First-principles data

1. ScAl(BO$_{3}$)$_{2}$ (R$\bar{3}$, No. 148): r2SCAN with the gap of HSE06, with independent particles maximum principal long-wavelength index of refraction 1.79, E$_{0}$ (Wemple-DiDomenico model) 12.5 eV
2. Li$_{2}$Mg$_{2}$S$_{3}$ (R$\bar{3}$m, No. 166), gap: G0W0: r2SCAN with the gap of G₀W₀@r2SCAN, with independent particles maximum principal long-wavelength index of refraction 2.07, E$_{0}$ (Wemple-DiDomenico model) 9.0 eV
3. CuSi$_{2}$N$_{3}$ (Cmc2$_{1}$, No. 36), gap: G0W0: r2SCAN+rVV10 with the gap of G₀W₀@r2SCAN, with independent particles maximum principal long-wavelength index of refraction 2.23, E$_{0}$ (Wemple-DiDomenico model) 8.4 eV
4. BeAl$_{2}$SnO$_{6}$ (Pnma, No. 62): r2SCAN with the gap of HSE06, with independent particles maximum principal long-wavelength index of refraction 1.80, E$_{0}$ (Wemple-DiDomenico model) 12.6 eV
5. rhombohedral BaTiO$_{3}$: r2SCAN with the gap of HSE06, with independent particles maximum principal long-wavelength index of refraction 2.23, E$_{0}$ (Wemple-DiDomenico model) 7.6 eV
6. wolframite-type ScTaO$_{4}$ (P2/c, No. 13): r2SCAN with the gap of HSE06, with independent particles maximum principal long-wavelength index of refraction 2.12, E$_{0}$ (Wemple-DiDomenico model) 9.2 eV
7. AlSiS$_{3}$ (Cmc2$_{1}$, No. 36): r2SCAN with the gap of HSE06, with independent particles maximum principal long-wavelength index of refraction 2.60, E$_{0}$ (Wemple-DiDomenico model) 6.5 eV
8. Ag3PS4 (Pmn21): r2SCAN with the gap of HSE06, with independent particles maximum principal long-wavelength index of refraction 2.51, E$_{0}$ (Wemple-DiDomenico model) 5.9 eV
9. ordered Hf$_{0.5}$Zr$_{0.5}$O$_{2}$ (Pc, No. 7): r2SCAN with the gap of HSE06, with independent particles maximum principal long-wavelength index of refraction 2.15, E$_{0}$ (Wemple-DiDomenico model) 10.1 eV
10. BaCaTiO$_{4}$ (P2$_{1}$/c, No. 14): r2SCAN with the gap of HSE06, with independent particles maximum principal long-wavelength index of refraction 1.89, E$_{0}$ (Wemple-DiDomenico model) 9.7 eV
11. ordered AlAs$_{0.25}$P$_{0.75}$ (Amm2, No. 38): r2SCAN+rVV10 with the gap of HSE06, with independent particles maximum principal long-wavelength index of refraction 2.73, E$_{0}$ (Wemple-DiDomenico model) 5.7 eV
12. Be2Ga4Sn2SiO14 (P1): r2SCAN with the gap of HSE06, with independent particles maximum principal long-wavelength index of refraction 1.88, E$_{0}$ (Wemple-DiDomenico model) 11.4 eV
13. ordered InAs$_{0.25}$P$_{0.75}$ (Amm2, No. 38): r2SCAN+rVV10 with the gap of HSE06, with independent particles maximum principal long-wavelength index of refraction 3.11, E$_{0}$ (Wemple-DiDomenico model) 3.6 eV
14. LaBiMgSiO6 (P21): r2SCAN with the gap of HSE06, with independent particles maximum principal long-wavelength index of refraction 2.16, E$_{0}$ (Wemple-DiDomenico model) 8.8 eV
15. CdBe$_{2}$Te$_{3}$ (Cc, No. 9): r2SCAN+rVV10 with the gap of HSE06, with independent particles maximum principal long-wavelength index of refraction 2.68, E$_{0}$ (Wemple-DiDomenico model) 5.5 eV
16. WS$_{2}$ (R3m, No. 160): r2SCAN with the gap of HSE06, with independent particles maximum principal long-wavelength index of refraction 3.59, E$_{0}$ (Wemple-DiDomenico model) 4.4 eV